monoclinic Rb2WClI3Br2 in Cm; mBEEF; density of states within about 0.4 eV of the Fermi level 0.855 states/eV per atom
Ca2Ni2GaC in Immm, neutral C vacancy, 24-atom cell; HISS; density of states within about 0.4 eV of the Fermi level 0.332 states/eV per atom
tetragonal LaPd4AlIn in I-4m2; PBEsol; density of states within about 0.4 eV of the Fermi level 0.435 states/eV per atom; energy of mixing from LaPd4In2 and LaPd4Al2 in the I4/mmm structure 12.16 meV/atom
tetragonal La2Ni4GeSi3 in P-4m2, neutral La vacancy defect, 30-atom cell; AM05; density of states within about 0.4 eV of the Fermi level 0.634 states/eV per atom